According to LAK ΔSCF on r²SCAN geometries, an O atom (neighbours Zn at 1.96 Å (which has 4 O), Zn at 2.00 Å (5 O), In at 2.16 Å (6 O), In at 2.18 Å (6 O)) in amorphous In-Zn oxide (In:Zn = 1:5) (defect-free, quenched sample 1) (remark: not checked against measurements; a learned potential made the glass) has a core-level O 1s binding-energy shift (relative to its element's mean in the defect-free film) of -0.27 eV.

At the HSE06 ΔSCF level, an O atom (bonded to 1 Al at 1.74 Å and 2 Hf at 2.07 to 2.12 Å; 2.3 Å from the defect's centre; 0.5 Å into the amorphous Al2O3 from the interface) at an O vacancy (charge 0; 1.9 Å into the amorphous Al2O3 from the interface) in a stack of bilayer of a-HfO2 on top of a-Al2O3 (remark: atoms' shifts narrowly missed their lab check; one small model of the interface; the band offset between the layers probably has the wrong sign) shows a core-level O 1s binding-energy shift (relative to the mean line inside the amorphous HfO2 without the defect) of 0.64 eV.

According to PBEsol ΔSCF on HSE06 geometries, an O atom (bonded to 1 H at 0.97 Å, 1 Ga at 1.86 Å and 1 In at 2.31 Å; bonded to the added H; 3.8 Å into the amorphous InGa3Zn2O8 from the interface) at a Ga vacancy with added 2 H (charge -1; 2.4 Å into the amorphous InGa3Zn2O8 from the interface) in a stack of bilayer of a-Al2O3 on top of a-InGa3Zn2O8 (remark: atoms' shifts narrowly missed their lab check; one small model of the interface; includes a wider rearrangement of the stack) has a core-level O 1s binding-energy shift (relative to the same atom without the defect) of 0.80 eV, an initial-state part of the O 1s shift (relative to the same atom without the defect) of 0.06 eV and a final-state (screening) part of the O 1s shift (relative to the same atom without the defect) of 0.74 eV.

According to PBEsol ΔSCF on HSE06 geometries, an O atom (bonded to 2 Si at 1.60 to 1.61 Å with an angle of 146°; 3.8 Å from the defect's centre; 5.6 Å into the amorphous SiO2 from the interface) at interstitial H (charge -1; 4.3 Å into the amorphous SiO2 from the interface) in a stack of SiO2/Si0.75Ge0.25(001) system with the in-plane lattice parameter fixed to that of Si (remark: atoms' shifts narrowly missed their lab check; one small model of the interface; the alloy is an ordered stand-in) has a core-level O 1s binding-energy shift (relative to the mean line inside the amorphous SiO2 without the defect) of -0.48 eV, an initial-state part of the O 1s shift (relative to the mean line inside the amorphous SiO2 without the defect) of -0.56 eV and a final-state (screening) part of the O 1s shift (relative to the mean line inside the amorphous SiO2 without the defect) of 0.08 eV.

According to HSE06 ΔSCF on r²SCAN geometries, an O atom (of a hydroxyl; neighbours Zn at 2.05 Å (which has 4 O), Zn at 2.09 Å (5 O), In at 2.28 Å (6 O); H at 0.971 Å; 0.97 Å from the defect) at interstitial H (charge +1; as a hydroxyl; nearest metals Zn at 2.3 Å, Zn at 2.3 Å, Zn at 2.5 Å, In at 2.6 Å and Ga at 2.9 Å) in amorphous InGaZnO4 (remark: a learned potential made the glass; without the cell's charged background, about 0.2 eV higher per unit of positive charge) has a core-level O 1s binding-energy shift (relative to its element's mean in the defect-free film) of 1.93 eV.

At the LAK ΔSCF on r²SCAN geometries level, an O atom (of a hydroxyl; neighbours Zn at 2.00 Å (which has 4 O), In at 2.17 Å (6 O), In at 2.24 Å (6 O); H at 1.020 Å; 1.02 Å from the defect) at interstitial H (charge +1; as a hydroxyl; nearest metals Zn at 2.3 Å, Zn at 2.4 Å, In at 2.4 Å, Zn at 2.4 Å and In at 2.8 Å) in amorphous In-Zn-O with In:Zn = 1:2 (remark: a learned potential made the glass; without the cell's charged background, about 0.2 eV higher per unit of positive charge) shows a core-level O 1s binding-energy shift (relative to its element's mean in the defect-free film) of 1.35 eV.

At the PBEsol ΔSCF on r²SCAN+rVV10 geometries level, an O atom (bonded to C, and to 3 Mo of the surface) of intact adsorbed EtCOOH on clean (110) surface of molybdenum (θ = 0.89 nm⁻²) (remark: not checked against measurements) shows a core-level O 1s binding-energy shift (relative to O bonded to C in gaseous EtCOOH, after adding the adsorbate-free surface's work function) of -1.40 eV.

At the PBEsol ΔSCF on r²SCAN+rVV10 geometries level, an O atom (in C6H20Hf2N3O3; bonded to 2 Hf) of the adsorbed product of the step Hf-O-H* + Hf(NMe2)4 → Hf-O-Hf(NMe2)3* + HNMe2 (earlier: HfCl4 binds at O-H and loses Cl as HCl, then H2O replaces the grafted group's Cl with OH, releasing HCl (three times)) on α-cristobalite SiO2 (101) with silanol number α_OH = 4.9 nm⁻² (single silanols) (θ = 0.61 nm⁻²) (remark: not checked against measurements; the product may have lower forms) shows a core-level O 1s binding-energy shift (relative to O bonded to 2 H in gaseous H2O) of -4.26 eV.

According to PBEsol ΔSCF on r²SCAN+rVV10 geometries, an O atom (bonded to C, and to Si of the surface) of intact adsorbed CF3COOH on CoSi2(111) without adsorbates, its outer trilayer consisting of one Co plane between two Si planes (θ = 0.91 nm⁻²) (remark: not checked against measurements; at best metastable, as a reacted form is lower) has a core-level O 1s binding-energy shift (relative to O bonded to C in gaseous CF3COOH, after adding the adsorbate-free surface's work function) of -2.31 eV.

According to RPBE ΔSCF on r²SCAN+rVV10 geometries, an O atom (in C4MoO4; bonded to C; O-C 1.14 Å; one of 2 alike) of reacted Mo(CO)6 (split into C4MoO4 (on Ir) and 2 × CO (on Ir)) on clean (111) surface of iridium (θ = 0.98 nm⁻²) (remark: not checked against measurements; other products may be lower) has a core-level O 1s binding-energy shift (relative to O bonded to C in gaseous hexacarbonylmolybdenum, after adding the adsorbate-free surface's work function) of -2.28 eV.

At the HSE06 ΔSCF on r²SCAN geometries level, a Si(Hf)-H(i) pair in m-HfO2 (charge -1, atom: O with 3 Hf at 2.06 to 2.11 Å, 2.0 Å from the defect) (remark: such values missed their lab check) shows a core-level O 1s binding-energy shift (relative to the same site in the perfect crystal) of -1.00 eV and a core-level O 1s binding-energy shift (relative to the mean over O's sites in the perfect crystal) of -0.74 eV.

According to HSE06 ΔSCF, an O atom (bonded to 2 Si at 1.63 Å with an angle of 131°; 4.9 Å from the defect's centre; 5.5 Å into the amorphous SiO2 from the interface) at an O vacancy (charge 0; 3.0 Å into the amorphous SiO2 from the interface) in a stack of bilayer of a-SiO2 on top of a-InGaZnO4 (remark: atoms' shifts narrowly missed their lab check; one small model of the interface; includes this model's interface dipole) has a core-level O 1s binding-energy shift (relative to the mean line inside the amorphous InGaZnO4 without the defect) of 1.50 eV.

At the r²SCAN ΔSCF level, a N(O)-V(In) pair in bixbyite In2O3 (Ia-3, cubic) (charge +2, on the In site with 6 O at 2.13 to 2.23 Å, atom: O with 1 N at 1.26 Å and 1 In at 2.39 Å, 1.3 Å from the defect) (remark: such values missed their lab check; less sure, as charge may have moved towards the hole) shows a core-level O 1s binding-energy shift (relative to the perfect crystal) of 3.89 eV and a final-state (screening) part of the O 1s shift (relative to the perfect crystal) of 0.32 eV.

At the HSE06 ΔSCF on r²SCAN geometries level, an O atom (neighbours Zn at 1.89 Å (which has 4 O), Zn at 1.92 Å (4 O), Zn at 1.94 Å (4 O); 2.44 Å from the defect) at interstitial H (charge -1; as H on metal; nearest metals Zn at 1.7 Å, Zn at 1.8 Å, Zn at 2.4 Å, Zn at 2.6 Å and Zn at 2.6 Å) in amorphous In-Ga-Zn-O (In:Ga:Zn = 1:1:4) (remark: not checked against measurements; a learned potential made the glass; usually not the lowest form at this charge; without the cell's charged background, about 0.2 eV higher per unit of positive charge) shows a core-level O 1s binding-energy shift (relative to its element's mean in the defect-free film) of -0.75 eV.

At the PBEsol ΔSCF on HSE06 geometries level, an O atom (bonded to 2 Si at 1.62 Å with an angle of 132°; 5.5 Å into the amorphous SiO2 from the interface) in a stack of SiO2/4H-SiC(11-20) structure after nitridation (remark: atoms' shifts narrowly missed their lab check; one small model of the interface) shows a core-level O 1s binding-energy shift (relative to the mean line inside the amorphous SiO2) of 0.03 eV, an initial-state part of the O 1s shift (relative to the mean line inside the amorphous SiO2) of 0.02 eV and a final-state (screening) part of the O 1s shift (relative to the mean line inside the amorphous SiO2) of 0.01 eV.

According to HSE06 ΔSCF on r²SCAN geometries, an O atom (neighbours Ga at 1.83 Å (which has 4 O), Ga at 1.85 Å (4 O), Zn at 1.99 Å (5 O); 2.86 Å from the defect) at an O vacancy holding one H (charge +1; as H on metal; the missing O was bonded to 1 In, 2 Ga and 1 Zn; nearest metals Zn at 1.9 Å, In at 2.0 Å, Ga at 2.4 Å, Ga at 2.9 Å and Ga at 3.2 Å) in amorphous In-Ga-Zn-O (In:Ga:Zn = 1:2:1) (remark: not checked against measurements; a learned potential made the glass; includes a lasting rearrangement of the glass; without the cell's charged background, about 0.2 eV higher per unit of positive charge) has a core-level O 1s binding-energy shift (relative to its element's mean in the defect-free film) of 0.55 eV.

According to PBEsol ΔSCF on HSE06 geometries, an O atom (bonded to 3 Al at 1.81 to 1.94 Å; 2.1 Å from the defect's centre; 4.7 Å into the amorphous Al2O3 from the interface at the Ga face (0001) of GaN) at an O vacancy (charge 0; 4.8 Å into the amorphous Al2O3 from the interface at the Ga face (0001) of GaN) in a stack of Al2O3 on GaN(0001) (remark: atoms' shifts narrowly missed their lab check; one small model of the interface; the glass has partly ordered) has a core-level O 1s binding-energy shift (relative to the mean line inside the amorphous Al2O3 without the defect) of 0.01 eV, an initial-state part of the O 1s shift (relative to the mean line inside the amorphous Al2O3 without the defect) of 0.47 eV and a final-state (screening) part of the O 1s shift (relative to the mean line inside the amorphous Al2O3 without the defect) of -0.46 eV.

According to PBEsol ΔSCF on HSE06 geometries, an O atom (bonded to 3 Hf at 2.04 to 2.18 Å; 0.9 Å into the amorphous HfO2 from the SiO2/HfO2 interface nearest the channel's upper face) in a stack of HfO2/SiO2 doped with La on (001)-oriented Si (remark: atoms' shifts narrowly missed their lab check; one small model of the interface; includes this model's interface dipole) has a core-level O 1s binding-energy shift (relative to the mean line inside the amorphous SiO2 on the channel's upper face) of -1.68 eV, an initial-state part of the O 1s shift (relative to the mean line inside the amorphous SiO2 on the channel's upper face) of -0.46 eV and a final-state (screening) part of the O 1s shift (relative to the mean line inside the amorphous SiO2 on the channel's upper face) of -1.22 eV.

At the HSE06 ΔSCF on r²SCAN geometries level, an O atom (of a hydroxyl; neighbours Zn at 2.01 Å (which has 4 O), Zn at 2.12 Å (4 O), In at 2.34 Å (5 O); H at 0.972 Å; 0.97 Å from the defect) at interstitial H (charge -1; as a hydroxyl; nearest metals Zn at 2.4 Å, Zn at 2.6 Å, In at 2.7 Å, In at 2.7 Å and Zn at 2.8 Å) in amorphous In-Ga-Zn-O (In:Ga:Zn = 2:1:3) (remark: a learned potential made the glass; it may ionize in a larger cell; metals trap two of the electrons, and in HSE06 such forms are almost never as stable as charge +1; includes a lasting rearrangement of the glass; without the cell's charged background, about 0.2 eV higher per unit of positive charge) shows a core-level O 1s binding-energy shift (relative to its element's mean in the defect-free film) of 1.36 eV.

At the r²SCAN ΔSCF level, an O atom (neighbours Zn at 1.90 Å (which has 4 O), Zn at 1.93 Å (4 O), In at 2.14 Å (5 O)) in amorphous In-Ga-Zn-O (In:Ga:Zn = 1:1:2) (no defects, quench #5) (remark: not checked against measurements; a learned potential made the glass) shows a core-level O 1s binding-energy shift (relative to its element's mean in the defect-free film) of -0.95 eV.

According to PBEsol ΔSCF on r²SCAN+rVV10 geometries, an O atom (bonded to 3 W of the surface) of reacted CO2 (split into CO (on W) and O (on W)) on clean (110) surface of tungsten (θ = 0.88 nm⁻²) (remark: not checked against measurements; other products may be lower) has a core-level O 1s binding-energy shift (relative to O bonded to C in gaseous CO2, after adding the adsorbate-free surface's work function) of -5.67 eV.

At the PBEsol ΔSCF on r²SCAN+rVV10 geometries level, an O atom (bonded to C, and to Ti of the surface; accepting an H bond from O) of intact adsorbed hexafluoroacetylacetone (enol) on O-terminated TiN(111) (1 ML of O on the sites of the next N layer, with H on one third of the O atoms) (θ = 1.08 nm⁻²) (remark: not checked against measurements; an idealized termination; a bond of the surface opens) shows a core-level O 1s binding-energy shift (relative to O bonded to C in gaseous Hhfac, after adding the adsorbate-free surface's work function) of -3.79 eV.

According to HSE06 ΔSCF, an O atom (bonded to 3 In at 2.08 to 2.29 Å; 2.6 Å from the defect's centre; 4.2 Å into the amorphous InGaZnO4 from the interface) at an O vacancy (charge 0; 5.2 Å into the amorphous InGaZnO4 from the interface) in a stack of bilayer of a-HfO2 on top of a-InGaZnO4 (remark: atoms' shifts narrowly missed their lab check; one small model of the interface) has a core-level O 1s binding-energy shift (relative to the same atom without the defect) of -0.12 eV.

According to HSE06 ΔSCF on r²SCAN+rVV10 geometries, an O atom (in C4H10AlO; bonded to C and Al; accepting 2 H bonds from N) of the adsorbed product of the step N-H* + AlMe2(OiPr) → N-AlMe(OiPr)* + CH4 on AlN(10-10), with one NH2 on each top Al and one H on each top N (coverage 1.08 per nm²) (remark: not checked against measurements; the product may have lower forms) has a core-level O 1s binding-energy shift (relative to O bonded to C and Al in gaseous AlMe2(OiPr)) of -1.47 eV.